compound, symmetry, system, experimental value, functional, remark, electron effective mass [m_e]
TlRbLi2TeSe, "Pm, no. 6", -1.5% biaxial strain in the (001) plane, -, DFT (r2SCAN), -, 0.47
Ag2HgSiOTe3, "Cm, no. 8", -, -, hybrid DFT (HSE06), -, 0.16
Cs2InBiBr6, "Fm-3m, no. 225", "+2% biaxial strain in the (001) plane, other dimensions held", -, DFT (r2SCAN), -, 0.20
InAl4P4As, "I-4, no. 82", -, -, DFT (PBEsol), doubtful, 0.33
MgSnP2O8, "C2/m, no. 12", "+1% biaxial strain in the (010) plane, other dimensions held", -, DFT (r2SCAN), -, 0.57
W4S2Te3Se3, "Pm, no. 6", -, -, rVV10, -, 0.53
C56H62Ge2, P-1, -, -, r²SCAN+D3(BJ), -, 2.13
C2H6Se6, P21/c, -0.5% uniaxial strain along [010], -, r²SCAN+D3(BJ), -, 1.43
ZnInGaSe3Te, "P1, no. 1", P1 order with 67% unlike pairs, -, DFT (PBEsol), -, 0.12
beryllium selenide, "P6_3/mmc, no. 194", at 4 GPa, -, DFT (PBEsol), -, 0.41
K2CdCl2Br2, I4/mmm, -, -, TASK, -, 0.58
ZnTlN3O6, R3, on the lattice of CdTlN3O6, -, SCAN, doubtful, 3.90
Ag3TaSSe3, R3m, -, -, DFT (r2SCAN), -, 0.53
C8H8N2O2, "C2/c, no. 15", at 4.5 GPa, -, PBEsol+D3(BJ), -, 1.47
silver aluminum disulfide, "P3m1, no. 156", +3% shear strain between [1-100] and [0001], -, TASK, doubtful, 0.27
MgPb4SSe4, "I4/m, no. 87", at 1.5 GPa, -, BEEF-vdW, -, 0.22
C14H10N4O4, "P-1, no. 2", "-2.4% uniaxial strain along [100], other dimensions held", -, DFT (r2SCAN), -, 3.42
B7N4P3, "I-4m2, no. 119", -, -, TASK, -, 0.78
AgCNO, Pnnm, -, -, DFT (PBEsol), -, 0.81
RbIF, I4/mmm, -, -, DFT (PBEsol), -, 0.72
krypton, "Fm-3m, no. 225", at 4 GPa, "Kr (solid, Fm-3m) at ambient pressure: electron mass 0.5 m_e (from Wannier series of methyl iodide impurity, impurity absorption spectra)", mBEEF, -, 0.41
YInN2, C2/m, -, -, DFT (r2SCAN), -, 0.19
keatite (silicon dioxide), -, -0.75% uniaxial strain along [001], "SiO2 (amorphous): electron mass 0.5 m_e (film, tunnelling effective mass, thermally grown thin oxide, Fowler-Nordheim tunnelling)", DFT (r2SCAN), -, 0.53
TiHf2S3Se3, R3, -, -, hybrid DFT (HSE06), -, 0.60